Relaxed structures from a DFT study of the reaction N-H* + Ta(NtBu)(NMe2)3 → N-Ta(NtBu)(NMe2)2* + HNMe2 (first ligand exchange) on β-Si3N4(0001) with 6.0 NH2 and 6.0 NH per nm²

They can include metastable forms, forms that only their symmetry keeps from distorting, and reference structures, such as a clean host or a free molecule. Many lattices were held, and may come from another functional. Learned potentials proposed many of the starting structures, and made any amorphous part.

A slab (10 C, 72 H, 73 N, 45 Si and 1 Ta atoms), relaxed in r2SCAN+rVV10 with the first 60 atoms held:
201
Lattice="13.1581 0 0 -6.5791 11.3953 0 0 0 30" pbc="T T F"
H 10.907 0.976 6
H 6.859 1.361 6
H 1.971 1.461 6
H 4.328 4.775 6
H 0.28 5.159 6
H 8.55 5.26 6
H -2.251 8.573 6
H 6.859 8.958 6
H 1.971 9.058 6
H 4.546 1.866 6.36
H -0.657 2.727 6.36
H 9.269 3.005 6.359
H -2.033 5.664 6.36
H 5.922 6.525 6.36
H 2.689 6.803 6.359
H 4.546 9.463 6.36
H -0.657 10.323 6.36
H -3.89 10.602 6.359
N 8.772 0 7.197
Si 10.487 0.212 7.197
Si 7.731 1.379 7.197
Si 1.52 2.207 7.197
N -0.203 2.392 7.197
N 4.609 2.426 7.197
N 8.752 2.779 7.197
N 2.193 3.798 7.197
Si 3.908 4.011 7.197
Si 1.152 5.177 7.197
Si 8.099 6.006 7.197
N -1.97 6.225 7.197
N 6.376 6.191 7.197
N 2.173 6.577 7.197
N -4.386 7.597 7.197
Si -2.672 7.809 7.197
Si 7.731 8.975 7.197
Si 1.52 9.804 7.197
N -0.203 9.989 7.197
N 4.609 10.023 7.197
N -4.406 10.375 7.197
N 4.386 0 8.649
N 10.985 1.02 8.649
N 1.97 1.372 8.649
N 6.783 1.406 8.649
Si 5.059 1.591 8.649
Si -1.152 2.42 8.649
Si 9.251 3.586 8.649
N -2.193 3.799 8.649
N 4.406 4.818 8.649
N 0.203 5.205 8.649
N 8.549 5.171 8.649
Si -1.52 5.389 8.649
Si 5.427 6.218 8.649
Si 2.672 7.384 8.649
N 4.386 7.597 8.649
N -2.173 8.617 8.649
N 1.97 8.969 8.649
N 6.782 9.003 8.649
Si 5.059 9.188 8.649
Si -1.152 10.017 8.649
Si -3.908 11.183 8.649
Si 10.493 0.201 10.105
Si 7.738 1.384 10.1
Si 1.504 2.206 10.103
N -0.223 2.386 10.1
N 4.619 2.413 10.095
N 8.764 2.787 10.098
N 2.191 3.796 10.127
Si 3.912 3.997 10.101
Si 1.161 5.188 10.1
Si 8.085 6.011 10.094
N -1.961 6.211 10.095
N 6.36 6.189 10.092
N 2.181 6.59 10.094
N -4.385 7.6 10.122
Si -2.664 7.798 10.1
Si 7.74 8.99 10.095
Si 1.506 9.804 10.101
N -0.219 9.991 10.094
N 4.62 10.013 10.098
N -4.397 10.392 10.095
N 2.196 11.394 10.122
N 8.544 5.182 11.542
Si 5.408 6.206 11.549
N 6.795 9.018 11.543
N 10.986 0.998 11.575
N 1.948 1.377 11.559
N 6.797 1.405 11.55
Si 5.081 1.589 11.558
Si -1.162 2.403 11.565
Si 9.25 3.605 11.551
N 4.404 4.802 11.553
N 0.219 5.212 11.555
Si -1.499 5.385 11.553
Si 2.664 7.402 11.556
N 4.384 7.6 11.647
N -2.165 8.601 11.551
N 1.951 8.973 11.552
Si 5.077 9.184 11.56
Si -1.161 10.008 11.557
Si -3.91 11.202 11.557
N 4.387 0.002 11.651
N -2.189 3.798 11.655
N 4.58 2.46 12.939
N 8.73 2.733 12.925
N 6.417 6.212 12.925
N -2.008 6.253 12.935
N 2.17 6.527 12.936
N -0.162 10.005 12.943
N -4.41 10.328 12.937
Si 10.456 0.193 13.022
Si 7.716 1.359 13.021
Si 1.539 2.205 13.026
N -0.164 2.409 12.957
Si 3.899 4.026 13.02
Si 1.149 5.162 13.018
Si 8.109 6.023 12.986
Si -2.677 7.825 13.012
Si 7.729 8.959 12.997
Si 1.534 9.794 13.025
N 4.582 10.043 12.96
N 2.185 11.392 13.142
N 2.193 3.795 13.18
N -4.379 7.598 13.152
H 4.193 1.826 13.639
H -0.476 3.117 13.626
H -2.393 5.616 13.631
H 2.918 6.499 13.63
H 6.09 6.905 13.602
H 4.158 9.408 13.641
H -3.651 10.273 13.619
H -0.497 10.684 13.629
H 9.175 3.046 13.779
N 6.771 1.282 14.447
N 2.104 1.378 14.432
N 4.329 4.935 14.425
N 0.146 5.089 14.428
N 8.627 5.184 14.412
N -2.259 8.724 14.42
N 6.734 8.831 14.389
N 2.124 9.002 14.427
H 12.001 0.959 14.541
H 1.807 0.423 14.581
N 10.978 0.942 14.563
H 10.712 1.926 14.552
H 5.305 5.16 14.561
H -0.49 5.862 14.573
H 1.813 8.061 14.621
H -1.284 8.943 14.568
H 6.054 9.547 14.608
H 6.124 2.025 14.669
H 8.075 4.37 14.652
H 8.688 5.791 15.222
H 7.233 8.534 15.216
H 7.276 0.937 15.258
H 2.077 1.916 15.289
H 3.894 4.625 15.284
H 0.656 4.879 15.277
H -2.709 8.436 15.279
H 2.142 9.592 15.261
H 10.545 4.157 15.697
H -0.142 9.883 15.957
H -1.408 3.005 16.299
H 5.471 8.346 16.326
H 7.145 10.339 16.377
C 10.778 3.463 16.52
H 8.145 3.823 16.469
N 9.753 2.452 16.696
H -0.678 11.388 16.712
H 3.816 8.695 16.813
N 5.05 10.382 16.793
H -0.066 0.496 16.932
Ta 10.214 0.458 16.865
C -0.318 10.376 16.915
C 4.856 8.959 16.997
N 2.053 10.985 16.955
C 8.498 3.026 17.137
C 6.413 10.804 17.053
H 7.725 2.257 17.179
H 1.483 8.343 17.211
H -2.239 4.078 17.426
H -1.104 9.834 17.451
C 0.979 10.396 17.731
H 5.111 8.652 18.027
H 8.575 3.479 18.141
C 1.345 8.954 18.109
H 6.722 10.572 18.086
H 0.551 8.5 18.711
H 2.273 8.936 18.685
H 7.077 0.843 18.781
N 10.732 0.787 18.807
H 10.341 2.852 18.984
C 0.757 11.203 19.016
H 4.655 10.166 19.197
C 10.492 1.974 19.604
H -0.055 10.771 19.61
H 1.668 11.211 19.618
C 4.512 11.109 19.719
H 9.611 1.859 20.26
H 11.352 2.17 20.265
H 5.437 11.349 20.268
H 3.73 10.955 20.481

A slab (10 C, 72 H, 73 N, 45 Si and 1 Ta atoms), relaxed in r2SCAN+rVV10 with the first 60 atoms held:
201
Lattice="13.1581 0 0 -6.5791 11.3953 0 0 0 30" pbc="T T F"
H 10.907 0.976 6
H 6.859 1.361 6
H 1.971 1.461 6
H 4.328 4.775 6
H 0.28 5.159 6
H 8.55 5.26 6
H -2.251 8.573 6
H 6.859 8.958 6
H 1.971 9.058 6
H 4.546 1.866 6.36
H -0.657 2.727 6.36
H 9.269 3.005 6.359
H -2.033 5.664 6.36
H 5.922 6.525 6.36
H 2.689 6.803 6.359
H 4.546 9.463 6.36
H -0.657 10.323 6.36
H -3.89 10.602 6.359
N 8.772 0 7.197
Si 10.487 0.212 7.197
Si 7.731 1.379 7.197
Si 1.52 2.207 7.197
N -0.203 2.392 7.197
N 4.609 2.426 7.197
N 8.752 2.779 7.197
N 2.193 3.798 7.197
Si 3.908 4.011 7.197
Si 1.152 5.177 7.197
Si 8.099 6.006 7.197
N -1.97 6.225 7.197
N 6.376 6.191 7.197
N 2.173 6.577 7.197
N -4.386 7.597 7.197
Si -2.672 7.809 7.197
Si 7.731 8.975 7.197
Si 1.52 9.804 7.197
N -0.203 9.989 7.197
N 4.609 10.023 7.197
N -4.406 10.375 7.197
N 4.386 0 8.649
N 10.985 1.02 8.649
N 1.97 1.372 8.649
N 6.783 1.406 8.649
Si 5.059 1.591 8.649
Si -1.152 2.42 8.649
Si 9.251 3.586 8.649
N -2.193 3.799 8.649
N 4.406 4.818 8.649
N 0.203 5.205 8.649
N 8.549 5.171 8.649
Si -1.52 5.389 8.649
Si 5.427 6.218 8.649
Si 2.672 7.384 8.649
N 4.386 7.597 8.649
N -2.173 8.617 8.649
N 1.97 8.969 8.649
N 6.782 9.003 8.649
Si 5.059 9.188 8.649
Si -1.152 10.017 8.649
Si -3.908 11.183 8.649
N 8.776 0.002 10.125
Si 10.497 0.205 10.119
Si 7.741 1.388 10.098
Si 1.501 2.204 10.104
N -0.224 2.385 10.102
N 4.614 2.413 10.093
N 8.768 2.787 10.093
N 2.19 3.794 10.128
Si 3.91 3.997 10.099
Si 1.162 5.187 10.1
Si 8.086 6.007 10.095
N -1.959 6.21 10.095
N 6.361 6.189 10.09
N 2.182 6.588 10.093
N -4.385 7.598 10.125
Si -2.663 7.796 10.1
Si 7.74 8.989 10.093
Si 1.508 9.808 10.1
N -0.218 9.993 10.094
N 4.62 10.013 10.097
N -4.398 10.391 10.095
N 6.795 1.425 11.546
N 4.401 4.805 11.55
N 8.54 5.168 11.539
Si 5.41 6.207 11.545
N 6.794 9.016 11.542
N 10.998 0.989 11.596
N 1.942 1.373 11.564
Si 5.078 1.591 11.554
Si -1.162 2.396 11.573
Si 9.257 3.597 11.551
N 0.223 5.216 11.556
Si -1.495 5.381 11.552
Si 2.666 7.403 11.553
N 4.385 7.6 11.643
N -2.161 8.598 11.551
N 1.948 8.971 11.551
Si 5.073 9.188 11.558
Si -1.163 10.009 11.556
Si -3.913 11.199 11.56
N 4.385 0.003 11.65
N -2.183 3.795 11.652
N 4.567 2.461 12.932
N 8.761 2.727 12.932
N -1.996 6.246 12.938
N 6.419 6.208 12.917
N 2.175 6.535 12.94
N -0.168 10.01 12.946
N -4.405 10.311 12.94
Si 7.726 1.368 13.008
Si 1.539 2.212 13.027
N -0.164 2.422 12.969
Si 3.899 4.03 13.016
Si 1.153 5.171 13.018
Si 8.109 5.998 12.991
Si -2.668 7.814 13.009
Si 7.746 8.93 12.979
Si 1.529 9.808 13.01
N 4.558 10.031 12.961
Si 10.464 0.221 13.086
N -4.367 7.576 13.147
N 2.178 11.391 13.137
N 2.194 3.802 13.184
H 4.179 1.828 13.631
H -0.472 3.154 13.613
H -2.438 5.615 13.606
H 2.926 6.503 13.63
H 6.097 6.893 13.602
H 4.06 9.382 13.579
H -3.633 10.242 13.608
H -0.488 10.718 13.612
H 9.474 2.713 13.66
N 6.745 1.314 14.417
N 2.117 1.375 14.424
N 4.343 4.934 14.425
N 0.156 5.105 14.43
N 8.643 5.185 14.407
N -2.253 8.721 14.418
N 6.721 8.787 14.355
N 2.121 9.018 14.432
H 5.996 9.488 14.401
H 1.836 0.411 14.542
H 11.803 1.384 14.495
H 5.329 5.13 14.545
H -1.279 8.959 14.549
N 10.873 0.964 14.592
H 6.117 2.089 14.581
H 8.33 4.24 14.589
H -0.51 5.857 14.554
H 1.78 8.089 14.638
H 7.281 1.075 15.247
H 10.597 4.253 15.201
H 8.634 5.752 15.244
H 7.202 8.646 15.231
H 2.086 9.634 15.242
H 2.078 1.895 15.29
H 3.934 4.579 15.28
H 0.664 4.915 15.285
H -2.678 8.403 15.279
H 5.048 10.442 15.492
H -1.381 3.157 15.912
H -0.109 10.17 15.911
C 10.865 3.729 16.125
H 0.076 0.515 16.334
H -5.917 10.254 16.546
N 5.118 10.484 16.509
H 5.881 0.266 16.645
Ta 10.184 0.914 16.597
N 9.789 2.876 16.607
H 5.618 8.429 16.745
H 3.885 8.801 16.693
C 6.464 10.965 16.849
H 8.379 4.434 16.911
H -2.02 4.49 16.873
C -0.286 10.675 16.863
N 2.087 11.383 16.911
C 4.851 9.147 17.057
H 1.559 8.712 17.184
C 8.822 3.569 17.425
H -1.035 10.107 17.424
H 8.011 2.892 17.696
C 1.014 10.765 17.673
H 6.525 11.131 17.924
H 4.834 9.191 18.146
C 1.407 9.334 18.071
H -1.336 3.018 18.23
H 9.276 3.944 18.359
N 10.996 1.092 18.473
H 6.979 1.192 18.675
H 0.612 8.878 18.669
H 2.326 9.32 18.661
C 7.322 0.189 18.942
C 11.782 2.206 18.954
H -0.335 1.908 19.177
H 3.724 10.646 19.205
C 10.951 0.075 19.498
H 8.228 0.289 19.543
H -0.034 11.109 19.549
H 5.37 11.056 19.74
H 11.369 2.61 19.894
H 10.558 0.49 20.441

A slab (10 C, 72 H, 73 N, 45 Si and 1 Ta atoms), relaxed in r2SCAN+rVV10 with the first 60 atoms held:
201
Lattice="13.1581 0 0 -6.5791 11.3953 0 0 0 30" pbc="T T F"
H 10.907 0.976 6
H 6.859 1.361 6
H 1.971 1.461 6
H 4.328 4.775 6
H 0.28 5.159 6
H 8.55 5.26 6
H -2.251 8.573 6
H 6.859 8.958 6
H 1.971 9.058 6
H 4.546 1.866 6.36
H -0.657 2.727 6.36
H 9.269 3.005 6.359
H -2.033 5.664 6.36
H 5.922 6.525 6.36
H 2.689 6.803 6.359
H 4.546 9.463 6.36
H -0.657 10.323 6.36
H -3.89 10.602 6.359
N 8.772 0 7.197
Si 10.487 0.212 7.197
Si 7.731 1.379 7.197
Si 1.52 2.207 7.197
N -0.203 2.392 7.197
N 4.609 2.426 7.197
N 8.752 2.779 7.197
N 2.193 3.798 7.197
Si 3.908 4.011 7.197
Si 1.152 5.177 7.197
Si 8.099 6.006 7.197
N -1.97 6.225 7.197
N 6.376 6.191 7.197
N 2.173 6.577 7.197
N -4.386 7.597 7.197
Si -2.672 7.809 7.197
Si 7.731 8.975 7.197
Si 1.52 9.804 7.197
N -0.203 9.989 7.197
N 4.609 10.023 7.197
N -4.406 10.375 7.197
N 4.386 0 8.649
N 10.985 1.02 8.649
N 1.97 1.372 8.649
N 6.783 1.406 8.649
Si 5.059 1.591 8.649
Si -1.152 2.42 8.649
Si 9.251 3.586 8.649
N -2.193 3.799 8.649
N 4.406 4.818 8.649
N 0.203 5.205 8.649
N 8.549 5.171 8.649
Si -1.52 5.389 8.649
Si 5.427 6.218 8.649
Si 2.672 7.384 8.649
N 4.386 7.597 8.649
N -2.173 8.617 8.649
N 1.97 8.969 8.649
N 6.782 9.003 8.649
Si 5.059 9.188 8.649
Si -1.152 10.017 8.649
Si -3.908 11.183 8.649
N 8.772 -0.001 10.127
Si 10.493 0.2 10.101
Si 7.739 1.39 10.099
Si 1.506 2.208 10.102
N -0.219 2.391 10.095
N 4.616 2.414 10.094
N 8.76 2.792 10.094
N 2.193 3.798 10.132
Si 3.913 3.999 10.102
Si 1.159 5.189 10.102
Si 8.085 6.006 10.101
N -1.962 6.21 10.095
N 6.36 6.19 10.095
N 2.182 6.589 10.094
N -4.386 7.597 10.131
Si -2.665 7.796 10.1
Si 7.738 8.988 10.101
Si 1.506 9.805 10.1
N -0.219 9.988 10.093
N 4.619 10.01 10.095
N -4.399 10.39 10.095
N 6.794 1.42 11.549
N 4.385 0.001 11.647
N 10.991 1.001 11.554
N 1.95 1.376 11.558
Si 5.075 1.588 11.555
Si -1.163 2.406 11.557
Si 9.246 3.601 11.556
N 10.965 3.796 11.648
N 4.41 4.802 11.557
N 0.216 5.218 11.557
N 8.532 5.174 11.555
Si -1.504 5.382 11.555
Si 5.416 6.207 11.557
Si 2.668 7.4 11.555
N 4.387 7.598 11.649
N -2.168 8.598 11.554
N 1.952 8.971 11.553
N 6.796 9.018 11.557
Si 5.075 9.185 11.558
Si -1.165 10.006 11.553
Si -3.912 11.2 11.556
N -0.159 2.418 12.941
N 4.565 2.453 12.939
N 8.749 2.727 12.937
N -2.017 6.245 12.937
N 6.423 6.218 12.938
N 2.177 6.524 12.938
N -0.162 10.017 12.935
N 4.561 10.049 12.942
N -4.399 10.319 12.939
Si 10.472 0.228 13.016
Si 7.724 1.362 13.009
Si 1.536 2.21 13.021
Si 3.899 4.025 13.02
Si 1.146 5.163 13.018
Si 8.117 6.005 13.019
Si -2.681 7.818 13.014
Si 7.728 8.957 13.016
Si 1.533 9.806 13.013
N 2.193 3.799 13.184
N -4.384 7.594 13.181
N 2.19 11.393 13.162
H 4.146 1.819 13.62
H 9.509 2.669 13.617
H -0.5 3.096 13.624
H -2.443 5.612 13.617
H 2.936 6.478 13.619
H 6.083 6.895 13.622
H 4.118 9.418 13.613
H -3.638 10.27 13.617
H -0.487 10.717 13.604
N 10.883 1.137 14.425
N 6.728 1.264 14.412
N 2.1 1.375 14.426
N 4.343 4.929 14.428
N 0.146 5.1 14.427
N 8.682 5.175 14.425
N -2.226 8.717 14.419
N 6.718 8.894 14.419
N 2.09 8.984 14.424
H -1.239 8.924 14.509
H 6.041 9.641 14.507
H 1.792 0.42 14.552
H 11.859 1.345 14.584
H 6.057 2 14.584
H 8.379 4.219 14.556
H 5.328 5.12 14.558
H -0.532 5.84 14.551
H 1.779 8.03 14.552
H 10.433 0.797 15.268
H 7.219 0.992 15.255
H 2.037 1.903 15.286
H 3.917 4.603 15.286
H 0.644 4.899 15.285
H 8.608 5.705 15.284
H -2.616 8.372 15.287
H 7.214 8.739 15.288
H 1.992 9.53 15.275
H -1.007 10.53 16.045
H 4.44 8.735 16.076
H 7.361 2.92 16.41
H 9.905 2.86 16.419
H 5.554 10.911 16.354
H 0.104 8.253 16.571
H 6.012 0.493 17.096
C 4.078 8.849 17.107
C -0.711 10.809 17.066
H 3.146 8.276 17.17
C 9.868 3.23 17.448
H 9.872 4.325 17.416
C 5.115 10.991 17.359
C 7.366 3.234 17.457
H 7.334 4.328 17.486
N 0.5 10.126 17.486
N 3.872 10.246 17.455
H 11.525 0.652 17.573
C 0.289 8.692 17.565
H -1.551 10.555 17.733
H 4.812 8.374 17.778
H 6.463 2.849 17.942
H 10.771 2.9 17.969
H 1.161 8.178 17.987
H 5.86 10.609 18.076
N 8.618 1.273 18.177
C 8.619 2.713 18.172
H -0.572 8.449 18.207
Ta 2.164 10.893 18.287
C 8.619 3.218 19.62
H 8.657 4.312 19.646
H 2.922 8.496 19.671
H 7.713 2.893 20.137
H 9.486 2.826 20.159
N 2.224 10.413 20.223
C 2.638 9.065 20.564
H 8.176 0.8 21.117
H 1.836 8.507 21.074
H 3.515 9.071 21.23
C 1.904 11.189 21.4
H 1.087 10.725 21.975
H 2.771 11.268 22.075

A slab (10 C, 72 H, 73 N, 45 Si and 1 Ta atoms), relaxed in r2SCAN+rVV10 with the first 60 atoms held:
201
Lattice="13.1581 0 0 -6.5791 11.3953 0 0 0 30" pbc="T T F"
H 10.907 0.976 6
H 6.859 1.361 6
H 1.971 1.461 6
H 4.328 4.775 6
H 0.28 5.159 6
H 8.55 5.26 6
H -2.251 8.573 6
H 6.859 8.958 6
H 1.971 9.058 6
H 4.546 1.866 6.36
H -0.657 2.727 6.36
H 9.269 3.005 6.359
H -2.033 5.664 6.36
H 5.922 6.525 6.36
H 2.689 6.803 6.359
H 4.546 9.463 6.36
H -0.657 10.323 6.36
H -3.89 10.602 6.359
N 8.772 0 7.197
Si 10.487 0.212 7.197
Si 7.731 1.379 7.197
Si 1.52 2.207 7.197
N -0.203 2.392 7.197
N 4.609 2.426 7.197
N 8.752 2.779 7.197
N 2.193 3.798 7.197
Si 3.908 4.011 7.197
Si 1.152 5.177 7.197
Si 8.099 6.006 7.197
N -1.97 6.225 7.197
N 6.376 6.191 7.197
N 2.173 6.577 7.197
N -4.386 7.597 7.197
Si -2.672 7.809 7.197
Si 7.731 8.975 7.197
Si 1.52 9.804 7.197
N -0.203 9.989 7.197
N 4.609 10.023 7.197
N -4.406 10.375 7.197
N 4.386 0 8.649
N 10.985 1.02 8.649
N 1.97 1.372 8.649
N 6.783 1.406 8.649
Si 5.059 1.591 8.649
Si -1.152 2.42 8.649
Si 9.251 3.586 8.649
N -2.193 3.799 8.649
N 4.406 4.818 8.649
N 0.203 5.205 8.649
N 8.549 5.171 8.649
Si -1.52 5.389 8.649
Si 5.427 6.218 8.649
Si 2.672 7.384 8.649
N 4.386 7.597 8.649
N -2.173 8.617 8.649
N 1.97 8.969 8.649
N 6.782 9.003 8.649
Si 5.059 9.188 8.649
Si -1.152 10.017 8.649
Si -3.908 11.183 8.649
Si 10.493 0.201 10.105
Si 7.738 1.384 10.1
Si 1.504 2.206 10.103
N -0.223 2.385 10.1
N 4.619 2.413 10.095
N 8.764 2.787 10.098
N 2.192 3.796 10.126
Si 3.912 3.997 10.101
Si 1.161 5.188 10.1
Si 8.085 6.011 10.094
N -1.961 6.211 10.095
N 6.36 6.19 10.092
N 2.181 6.59 10.094
N -4.385 7.6 10.122
Si -2.663 7.798 10.1
Si 7.74 8.99 10.095
Si 1.506 9.804 10.102
N -0.219 9.99 10.093
N 4.62 10.013 10.099
N -4.397 10.392 10.095
N 2.196 11.394 10.121
N 6.797 1.405 11.55
N 8.544 5.182 11.542
Si 5.409 6.207 11.549
N 6.796 9.018 11.544
N 4.387 0.002 11.65
N 10.986 0.998 11.575
N 1.948 1.376 11.559
Si 5.081 1.589 11.557
Si -1.162 2.403 11.565
Si 9.25 3.605 11.551
N 4.404 4.803 11.553
N 0.218 5.211 11.555
Si -1.499 5.384 11.553
Si 2.664 7.402 11.557
N 4.385 7.6 11.648
N -2.164 8.6 11.551
N 1.951 8.973 11.553
Si 5.077 9.185 11.561
Si -1.161 10.008 11.557
Si -3.91 11.202 11.557
N -2.189 3.797 11.655
N 4.579 2.46 12.939
N 8.728 2.734 12.926
N 6.418 6.212 12.924
N -2.007 6.252 12.935
N 2.169 6.527 12.936
N -0.161 10.006 12.942
N -4.408 10.327 12.937
Si 10.456 0.195 13.024
Si 7.716 1.359 13.021
Si 1.539 2.205 13.026
N -0.164 2.409 12.956
Si 3.899 4.026 13.02
Si 1.148 5.162 13.018
Si 8.11 6.023 12.987
Si -2.675 7.824 13.012
Si 7.73 8.959 12.997
Si 1.534 9.795 13.025
N 4.583 10.044 12.961
N 2.185 11.393 13.143
N 2.192 3.795 13.179
N -4.377 7.597 13.152
H 4.192 1.827 13.639
H -0.477 3.114 13.627
H -2.391 5.615 13.631
H 2.917 6.498 13.63
H 6.091 6.903 13.602
H 4.156 9.409 13.641
H -3.65 10.273 13.619
H -0.497 10.685 13.628
H 9.176 3.046 13.779
N 6.769 1.282 14.446
N 2.104 1.377 14.431
N 4.329 4.936 14.424
N 0.146 5.088 14.428
N 8.627 5.184 14.414
N -2.255 8.722 14.421
N 6.735 8.83 14.388
N 2.124 9.004 14.428
H 11.999 0.956 14.548
H 1.81 0.421 14.577
N 10.976 0.945 14.565
H 10.716 1.93 14.554
H 5.304 5.161 14.562
H -0.49 5.862 14.574
H 1.814 8.062 14.622
H -1.28 8.941 14.569
H 6.05 9.544 14.6
H 6.121 2.023 14.668
H 8.075 4.369 14.651
H 8.68 5.791 15.224
H 7.233 8.54 15.218
H 7.271 0.935 15.258
H 2.078 1.913 15.289
H 3.891 4.631 15.283
H 0.656 4.878 15.277
H -2.706 8.436 15.28
H 2.142 9.593 15.262
H 10.527 4.182 15.759
H -0.17 9.948 15.966
H -1.424 3.012 16.321
H 5.47 8.358 16.324
H 7.133 10.384 16.33
H 8.128 3.819 16.467
C 10.763 3.465 16.561
N 9.737 2.451 16.713
H 5.906 0.045 16.768
H 3.825 8.7 16.847
N 5.049 10.393 16.802
H -0.086 0.525 16.92
Ta 10.207 0.46 16.881
C -0.33 10.417 16.939
C 4.868 8.968 17.008
C 6.413 10.83 17.031
N 2.049 10.987 16.978
C 8.475 3.022 17.139
H 7.704 2.251 17.171
H 1.445 8.346 17.166
H -2.248 4.053 17.484
H -1.122 9.875 17.466
C 0.972 10.392 17.747
H 5.146 8.662 18.033
H 8.536 3.475 18.143
C 1.321 8.935 18.08
H 6.752 10.592 18.053
H 2.253 8.891 18.649
H 0.527 8.475 18.677
N 10.729 0.789 18.822
H 7.119 0.817 18.854
H 10.271 2.839 19.018
C 0.774 11.164 19.057
H 4.735 10.189 19.199
C 10.431 1.957 19.629
H -0.047 10.733 19.64
H 1.686 11.131 19.655
C 4.532 11.115 19.73
H 9.534 1.807 20.256
H 11.264 2.167 20.318
H 5.427 11.391 20.309
H 3.736 10.91 20.467

A slab (10 C, 72 H, 73 N, 45 Si and 1 Ta atoms), relaxed in r2SCAN+rVV10 with the first 60 atoms held:
201
Lattice="13.1581 0 0 -6.5791 11.3953 0 0 0 30" pbc="T T F"
H 10.907 0.976 6
H 6.859 1.361 6
H 1.971 1.461 6
H 4.328 4.775 6
H 0.28 5.159 6
H 8.55 5.26 6
H -2.251 8.573 6
H 6.859 8.958 6
H 1.971 9.058 6
H 4.546 1.866 6.36
H -0.657 2.727 6.36
H 9.269 3.005 6.359
H -2.033 5.664 6.36
H 5.922 6.525 6.36
H 2.689 6.803 6.359
H 4.546 9.463 6.36
H -0.657 10.323 6.36
H -3.89 10.602 6.359
N 8.772 0 7.197
Si 10.487 0.212 7.197
Si 7.731 1.379 7.197
Si 1.52 2.207 7.197
N -0.203 2.392 7.197
N 4.609 2.426 7.197
N 8.752 2.779 7.197
N 2.193 3.798 7.197
Si 3.908 4.011 7.197
Si 1.152 5.177 7.197
Si 8.099 6.006 7.197
N -1.97 6.225 7.197
N 6.376 6.191 7.197
N 2.173 6.577 7.197
N -4.386 7.597 7.197
Si -2.672 7.809 7.197
Si 7.731 8.975 7.197
Si 1.52 9.804 7.197
N -0.203 9.989 7.197
N 4.609 10.023 7.197
N -4.406 10.375 7.197
N 4.386 0 8.649
N 10.985 1.02 8.649
N 1.97 1.372 8.649
N 6.783 1.406 8.649
Si 5.059 1.591 8.649
Si -1.152 2.42 8.649
Si 9.251 3.586 8.649
N -2.193 3.799 8.649
N 4.406 4.818 8.649
N 0.203 5.205 8.649
N 8.549 5.171 8.649
Si -1.52 5.389 8.649
Si 5.427 6.218 8.649
Si 2.672 7.384 8.649
N 4.386 7.597 8.649
N -2.173 8.617 8.649
N 1.97 8.969 8.649
N 6.782 9.003 8.649
Si 5.059 9.188 8.649
Si -1.152 10.017 8.649
Si -3.908 11.183 8.649
N 8.772 -0.001 10.131
Si 10.493 0.199 10.1
Si 7.739 1.39 10.101
Si 1.506 2.208 10.101
N -0.218 2.392 10.093
N 4.618 2.413 10.094
N 8.76 2.792 10.094
N 2.193 3.799 10.131
Si 3.914 3.998 10.101
Si 1.159 5.19 10.102
Si 8.085 6.006 10.101
N -1.962 6.211 10.094
N 6.36 6.191 10.094
N 2.18 6.592 10.095
N -4.386 7.597 10.131
Si -2.665 7.797 10.1
Si 7.738 8.987 10.101
Si 1.506 9.804 10.103
N -0.219 9.988 10.094
N 4.617 10.009 10.094
N -4.399 10.389 10.094
N 10.992 1.001 11.552
N 1.953 1.376 11.555
N 6.796 1.42 11.555
Si 5.076 1.584 11.554
Si -1.163 2.408 11.553
Si 9.246 3.601 11.555
N -2.193 3.798 11.645
N 4.412 4.801 11.555
N 0.216 5.22 11.556
N 8.529 5.173 11.556
Si -1.505 5.384 11.555
Si 5.414 6.207 11.555
Si 2.665 7.403 11.558
N 4.384 7.597 11.65
N -2.167 8.598 11.554
N 1.95 8.975 11.56
N 6.793 9.018 11.555
Si 5.074 9.185 11.557
Si -1.162 10.004 11.556
Si -3.912 11.198 11.555
N -2.193 11.393 11.646
N -0.153 2.426 12.932
N 4.556 2.447 12.933
N 8.756 2.726 12.938
N -2.022 6.248 12.936
N 6.419 6.22 12.937
N 2.176 6.522 12.939
N -0.158 10.02 12.94
N 4.561 10.05 12.938
N -4.405 10.322 12.937
Si 10.478 0.23 13.016
Si 7.724 1.366 13.019
Si 1.539 2.21 13.017
Si 3.9 4.022 13.015
Si 1.145 5.16 13.018
Si 8.113 6.006 13.018
Si -2.689 7.82 13.012
Si 7.722 8.961 13.017
Si 1.538 9.809 13.026
N 8.774 0.004 13.187
N 2.195 3.8 13.185
N 8.766 7.595 13.177
H 4.136 1.813 13.615
H 9.52 2.672 13.614
H -0.494 3.104 13.614
H -2.447 5.615 13.615
H 2.939 6.473 13.614
H 6.085 6.906 13.616
H 4.133 9.417 13.618
H -3.645 10.272 13.618
H -0.495 10.711 13.613
N 10.933 1.147 14.404
N 6.714 1.302 14.419
N 2.099 1.377 14.425
N 4.358 4.918 14.421
N 0.135 5.089 14.42
N 8.675 5.175 14.426
N -2.248 8.727 14.413
N 6.721 8.888 14.424
N 2.099 8.973 14.428
H 11.916 1.348 14.528
H 6.043 2.05 14.538
H 5.343 5.127 14.524
H -0.54 5.832 14.545
H -1.264 8.931 14.526
H 1.788 0.423 14.554
H 8.374 4.218 14.553
H 1.773 8.026 14.568
H 6.051 9.634 14.56
H 10.5 0.861 15.27
H 7.201 1.097 15.281
H 2.031 1.91 15.282
H 3.966 4.56 15.283
H 0.622 4.876 15.281
H 8.596 5.707 15.283
H -2.664 8.41 15.278
H 7.216 8.67 15.279
H 2.078 9.496 15.296
H 4.391 7.821 15.785
H -0.359 10.076 15.933
H 2.492 6.316 15.974
H 9.039 0.853 16.628
H -0.81 7.543 16.72
C 4.456 7.816 16.883
C -0.299 10.245 17.017
H 4.834 11.185 16.965
C 2.543 6.39 17.07
H 5.135 6.994 17.166
H 4.898 8.757 17.212
H 0.337 11.114 17.186
H 3.116 5.521 17.436
H -1.316 10.489 17.364
H 9.69 2.284 17.458
H 1.519 6.291 17.452
N 3.149 7.639 17.486
C 9.189 1.321 17.606
C -0.682 7.977 17.725
N 0.236 9.1 17.725
H 11.928 1.221 17.884
C 11.433 0.247 17.958
H 8.203 1.505 18.044
H -1.677 8.278 18.091
H -0.332 7.178 18.391
C 10.009 0.392 18.512
Ta 2.036 8.891 18.566
N 2.804 10.497 18.552
H 5.444 10.999 18.617
H 1.607 6.259 19.789
C 10.07 0.986 19.924
H 10.538 1.976 19.909
H 9.063 1.084 20.337
N 1.859 8.247 20.453
H 10.653 0.337 20.583
C 1.641 6.839 20.719
H 2.452 6.415 21.332
H 0.695 6.666 21.255
H 2.137 10.065 21.453
C 1.972 9.011 21.678
H 2.811 8.654 22.296
H 1.059 8.926 22.288
